Computed values

We ran LDA on monoclinic Al2GaInO6 (space group No. 8) and found that its average electron effective mass is 0.30 m₀.
We ran PBE+D3(BJ)-ATM on Al<sub>2</sub>PAs (space group P3m1) ((11-20) biaxial strain, ε = -4.5%) and found that its average electron effective mass is 0.35 m₀.
When Bi<sub>2</sub>PbTiO<sub>6</sub> (space group Pmm2) is calculated with PBEsol, the average electron effective mass is 0.55 m₀.
We ran PBEsol on NaBiO<sub>3</sub> (space group C2/m) and found that its average electron effective mass is 0.37 m₀.
We ran LDA on LaScY<sub>2</sub>O<sub>6</sub> (space group R3) (remark: doubtful) and found that its average electron effective mass is 0.74 m₀.
We ran PBEsol on a 2D sheet of Bi<sub>2</sub>SbAsSe<sub>3</sub>Te<sub>3</sub> and found that its average electron effective mass is 0.10 m₀.
When K<sub>2</sub>SbNbO<sub>6</sub> (space group Fm-3m) is calculated with PBE, the average electron effective mass is 0.34 m₀.
We ran LDA on Zn<sub>2</sub>GaAl<sub>3</sub>O<sub>8</sub> (space group Cm) ((100) biaxial strain, ε = +1.6%) and found that its average electron effective mass is 0.30 m₀.
When TiO2(B) (space group C2/m) (+2.4% biaxial strain in the (010) plane) is calculated with PBEsol, the average electron effective mass is 1.89 m₀. In experiments on unstrained TiO2 (anatase, I41/amd), the electron mass is 1 m_e (single crystal).
When Na<sub>2</sub>Ba<sub>2</sub>H<sub>3</sub>F<sub>3</sub> (space group P-4m2) (P = 3 GPa) is calculated with PBEsol+D3(BJ), the average electron effective mass is 0.92 m₀.
When YGaN2 (space group P3m1) is calculated with r²SCAN, the average electron effective mass is 0.20 m₀.
We ran r²SCAN on Cu2Se (space group Pn-3m) and found that its average electron effective mass is 0.36 m₀.
We ran r²SCAN on HfSn3S8 (space group R-3m) (+1% biaxial strain in the (0001) plane) and found that its average electron effective mass is 0.42 m₀.
We ran LAK on corundum-type In<sub>2</sub>O<sub>3</sub> (space group R-3c) ((0001) biaxial strain, ε = +1.2%) and found that its average electron effective mass is 0.19 m₀. Measurements on unstrained In2O3 (cubic, Ia-3) find an electron mass of 0.3 m_e.
When Ba<sub>2</sub>HfPbO<sub>6</sub> (space group Cmmm) (constrained to the Sr<sub>2</sub>HfPbO<sub>6</sub> lattice) is calculated with LDA, the average electron effective mass is 0.23 m₀.
When SnGe<sub>4</sub>Si<sub>7</sub> (space group Cm) is calculated with mBJ (remark: doubtful), the average electron effective mass is 0.42 m₀.
When WMo<sub>3</sub>Se<sub>2</sub>Te<sub>6</sub> (space group P3m1) is calculated with r²SCAN+rVV10, the average electron effective mass is 0.78 m₀.
We ran rev-vdW-DF2 on Mo<sub>3</sub>WTe<sub>8</sub> (space group Imm2) (remark: doubtful) and found that its average electron effective mass is 0.48 m₀.
When ScGe<sub>2</sub>SbTe<sub>5</sub> (space group P3m1) ((0001) biaxial strain, ε = -1.6%) is calculated with rVV10 (remark: doubtful), the average electron effective mass is 1.02 m₀.
When Ga<sub>2</sub>AlPAs<sub>2</sub> (space group I-4m2) is calculated with r²SCAN (remark: doubtful), the average electron effective mass is 0.33 m₀.
When YGa<sub>2</sub>N<sub>3</sub> (space group P3m1) is calculated with PBE, the average electron effective mass is 0.18 m₀.
We ran PBE on BaPSe<sub>3</sub> (space group P2<sub>1</sub>/c) (uniaxial strain ε = -0.8% along [001]) (remark: doubtful) and found that its average electron effective mass is 1.00 m₀.
We ran r²SCAN on Sb<sub>2</sub>Ti<sub>2</sub>O<sub>7</sub> (space group Fd-3m) (constrained to the Sb<sub>2</sub>Sn<sub>2</sub>O<sub>7</sub> lattice) and found that its average electron effective mass is 0.73 m₀.
When NaBS<sub>2</sub> (space group Pmc2<sub>1</sub>) is calculated with rev-vdW-DF2, the average electron effective mass is 0.92 m₀.